TiSi (C2/c, #15) by DFT (PBEsol) → mean atomic volume 14.5 A^3/atom
Sn<sub>2</sub>Ge<sub>5</sub>Se<sub>3</sub>Te<sub>4</sub> (P1, #1), neutral tin vacancy (V<sub>Sn</sub>) (next to 2 Se and 4 Te), supercell size: 28 atoms by r2SCAN meta-GGA → average outward relaxation of the first-neighbor shell around the defect 0.003 Å, largest displacement magnitude among host-lattice atoms 0.587 Å
Hf3C2Sn (P63/mmc), Cd substituting for Sn, 1 in 6 by HISS → average DOS within approximately ±0.4 eV of the Fermi level 0.192 states/eV per atom
SnGe (P2<sub>1</sub>, #4) by r2SCAN meta-GGA → heat of formation 0.15 eV/atom
FeIr<sub>2</sub>Pt, film with its surfaces parallel to the (100) planes, approximately 8 Å thick by HSE06 hybrid DFT → net magnetic moment μ 1.10 μ_B/atom
Ru<sub>2</sub>CuAl<sub>3</sub> (P4/nmm, #129), (1 0 0) face, 6.3 Å slab by DFT (PBEsol) → surface energy γ 2.02 J m⁻²
In4Sb3AsSn4S4 (R3m) by r2SCAN meta-GGA → mean atomic volume 30.0 A^3/atom
HfMnPd<sub>6</sub> (P4/mmm, #123), neutral palladium-on-manganese antisite (Pd<sub>Mn</sub>), supercell size: 32 atoms by r²SCAN+rVV10 → average DOS within approximately ±0.4 eV of the Fermi level 0.725 states/eV per atom, spin polarization near E<sub>F</sub> -2.31 %, total magnetization of the cell 13.57 Bohr magnetons, largest atomic spin magnetic moment 4.326 Bohr magnetons
ScTiNi<sub>4</sub>Al<sub>2</sub> (P4/mmm, #123), tungsten-on-titanium substitution (W<sub>Ti</sub>), 1 out of 4 by DFT (PBEsol) → substitution energy 1.53 eV
Ta<sub>4</sub>N<sub>5</sub> (I4/m, #87), (1 0 0) face, 3.4 Å slab by DFT (PBEsol) → workfunction 3.11 eV
CsHgBrICl (P2<sub>1</sub>/m, #11) by GAM → mean atomic volume 46.9 A^3/atom
1T-TiS<sub>2</sub> (P-3m1, #164) by rVV10 → average DOS within approximately ±0.4 eV of the Fermi level 0.244 states/eV per atom
Zn4Ge4TeSe3 (P3m1) by HSE06 hybrid DFT (remark: doubtful: this method may have relaxed the cell to another structure than the given one) → bulk modulus K 16 GPa
distorted perovskite SrHfS<sub>3</sub>, (1 0 0) face, 7.0 Å slab by vdW-DF3-opt1 → computed lowest direct band-gap energy E<sub>dir</sub> 2.042 eV
Au<sub>2</sub>AgIn<sub>2</sub>Sn (P-4m2, #115), neutral indium-on-silver antisite (In<sub>Ag</sub>), supercell size: 24 atoms by TM (remark: doubtful) → average DOS within approximately ±0.4 eV of the Fermi level 0.337 states/eV per atom
TiMo<sub>3</sub>S<sub>6</sub>Se<sub>2</sub> (Pmm2, #25), neutral molybdenum vacancy (V<sub>Mo</sub>) (next to 6 S), supercell size: 24 atoms by vdW-DF-cx (remark: doubtful: the cell, or its vacuum, may be too small for this result) → average DOS within approximately ±0.4 eV of the Fermi level 0.219 states/eV per atom
K2TiBr4I2 (C2/m) by TPSS (remark: doubtful) → directional harmonic mean hole mass ⟨1/m<sub>h</sub>*⟩⁻¹ 1.665 m_e
Y<sub>3</sub>RhSi<sub>3</sub> (P-1, #2), neutral yttrium vacancy (V<sub>Y</sub>) (16-fold site), supercell size: 28 atoms by DFT (PBEsol) → average DOS within approximately ±0.4 eV of the Fermi level 0.603 states/eV per atom
NbSe2 (P63/mmc), In substituting for Nb (site 2 of 2), 1 in 12 by HSE06+D3(BJ) (remark: doubtful: it includes the strain energy of another functional's geometry) → substitution energy 3.50 eV
TaGe2 (P3212), Sb substituting for Ge, 1 in 18 by OFR2 (remark: doubtful: it includes the strain energy of another functional's geometry) → substitution energy 0.96 eV
SiSn (P-3m1, #164), (10-10) face, 3.7-Å-thick slab passivated with hydrogen by DFT-LDA (remark: doubtful: it includes the strain energy of another functional's geometry) → γ (relative to bulk and molecular H<sub>2</sub>) 0.147 J m⁻²
CoNi<sub>2</sub>Al<sub>4</sub> (C2/m, #12), (0 0 1) face, 12.4 Å slab by r2SCAN meta-GGA → workfunction 4.68 eV
WMo<sub>2</sub>Se<sub>3</sub>Te<sub>3</sub>, neutral selenium-on-tellurium antisite (Se<sub>Te</sub>) (next to 2 Mo and 1 W) in a sheet, supercell size: 27 atoms by sX-LDA (remark: doubtful) → IP 5.26 eV
Sc<sub>2</sub>Al<sub>3</sub>Si<sub>2</sub> (C2/m, #12) by BEEF-vdW → heat of formation -0.51 eV/atom